Calculated properties

Q: What does PBEsol + Boltzmann transport with a constant mean free path give for shandite Ni3Pb2S2 (r2SCAN lattice parameters and atomic positions) (remark: the same calculation in r2SCAN missed its lab check)?
A: The ordinary weak-field Hall coefficient at 295 K (negative if electron-like) (field along a) is -5.20 ×10⁻¹⁰ m³/C, the ordinary weak-field Hall coefficient at 295 K (negative if electron-like) (field along c) is -3.13 ×10⁻¹⁰ m³/C and the ordinary weak-field Hall coefficient at 295 K (negative if electron-like) (averaged over directions) is -4.51 ×10⁻¹⁰ m³/C.

Task: estimate the HSE06 on r²SCAN geometries result for an O atom (bonded to 1 In, 1 Ga and 1 Zn; 3.98 Å from the defect) at an O vacancy holding one H (charge -1; as H on metal; the missing O was bonded to 1 Ga and 2 Zn; nearest metals Ga at 1.5 Å, Zn at 1.7 Å, Zn at 1.8 Å, Zn at 2.7 Å and Ga at 3.3 Å) in In-Ga-Zn oxide (amorphous, 1:3:6 metal atomic ratio) (remark: such values missed their lab check; a learned potential made the glass; metals trap two of the electrons, and in HSE06 such forms are almost never as stable as charge +1).
Answer: quadrupole coupling C_Q of ¹⁷O 5.56 MHz

Task: estimate the scalar-relativistic CCSD(T) result for a free pair of neutral sodium and strontium atoms (lowest potential curve found, separated-atom asymptote set to zero) (remark: not checked against measurements).
Answer: interaction energy (0.7 Å apart) 300.7 eV, interaction energy (0.8 Å apart) 185.9 eV, interaction energy (0.9 Å apart) 122.0 eV, interaction energy (1 Å apart) 84.06 eV, interaction energy (1.1 Å apart) 59.64 eV and interaction energy (1.2 Å apart) 42.68 eV

Q: What does r²SCAN+rVV10//rev-vdW-DF2 give for CH3 adsorbed on Mo(110) precovered with 1.7 PhEt per nm² (1.75 nm² cell, PhEt: ethylbenzene) (remark: the same calculation in rev-vdW-DF2 missed its lab check on clean surfaces; the search may have missed a lower arrangement of the layer)?
A: The adsorption energy (negative if bound) is -2.58 eV.